First-principles data

## Fe2RhPd9 (P4/mmm)
DFT-PBEsol results
DOS within ~0.4 eV of EF: 1.224 states/eV per atom
spin polarization near EF: -16.72 %
highest spin moment of any atom: 3.320 Bohr magnetons

## Pt2Se3Te (No. 1)
HSE06+D3(BJ) results
DOS within ~0.4 eV of EF: 0.213 states/eV per atom

## HfSeTe (P3m1), Bi substituting for Se (site 1 of 4), 1 in 16
BEEF-vdW results
DOS within ~0.4 eV of EF: 0.253 states/eV per atom

## Ti6PtNiSi8 (Pm), neutral Ti vacancy (site 6 of 6), 32-atom cell
OFR2 results
DOS within ~0.4 eV of EF: 0.582 states/eV per atom

## LaYSbBi (No. 160), Se_Sb defect, 1 in 7
DFT-PBEsol results
DOS within ~0.4 eV of EF: 0.193 states/eV per atom

## hafnium tantalum nitride (HfTa5N6) (No. 164)
r2SCAN+SOC results
DOS within ~0.4 eV of EF: 0.294 states/eV per atom

## CaY3Ag4 intermetallic (No. 123), Y_i[0] defect, 32-atom cell
r2SCAN+rVV10 results
DOS within ~0.4 eV of EF: 0.658 states/eV per atom

## indium aluminum sulfide (InAlS2) (No. 140), Al_i[0] defect, 32-atom cell
DFT (LDA) results
DOS within ~0.4 eV of EF: 0.124 states/eV per atom

## strontium lanthanum ruthenium germanide (SrLaRu2Ge2) (No. 99), Ga_Ge defect (site 1 of 2), 1 in 8
r2SCAN+SOC results
DOS within ~0.4 eV of EF: 0.595 states/eV per atom

## MgSc2Pd3 intermetallic (No. 123)
vdW-DF2 results
DOS within ~0.4 eV of EF: 0.596 states/eV per atom

## CoAgAl3 intermetallic (No. 156)
GAM results
DOS within ~0.4 eV of EF: 0.359 states/eV per atom

## orthorhombic ruthenium diboride
AM05 results
DOS within ~0.4 eV of EF: 0.256 states/eV per atom